First-principles data

crystal & symmetry & case & functional & remark & principal ¹¹B hyperfine value (smallest in size) [MHz] & principal ¹¹B hyperfine value (middle in size) [MHz] & principal ¹¹B hyperfine value (largest in size) [MHz] & core-polarization part of the isotropic ¹¹B hyperfine coupling [MHz] \\
\hline
BN & F-43m & C on B's site next to Mg on B's site, charge -1, spin 1/2, about C1 symmetry, nucleus: B with 4 N at 1.50 to 1.58 Å, 2.36 Å from the atom with the most spin & DFT-HSE06 & this charge is never the stable one; in a test radical the isotropic part was over 25% off the all-electron value & 23.9 & 25.2 & 30.8 & -1.53 \\
low quartz (SiO2) & - & Li_i–B_Si center, charge -1, spin 1/2, about C1 symmetry, nucleus: B with 4 O at 1.43 to 1.50 Å and 1 Li at 2.42 Å, part of the defect, 4.84 Å from the atom with the most spin & DFT-HSE06 & this charge is never the stable one; in a test radical the isotropic part was over 25% off the all-electron value & 0.22 & 0.36 & 1.40 & 0.04 \\
GaN & - & Be_i–B_Ga center, charge +1, spin 1/2, about Cs symmetry, nucleus: B with 3 N at 1.51 to 1.65 Å and 1 Be at 1.89 Å, part of the defect and with the most spin & DFT-HSE06 & this charge is never the stable one; in a test radical the isotropic part was over 25% off the all-electron value & 204 & 205 & 305 & -41.1 \\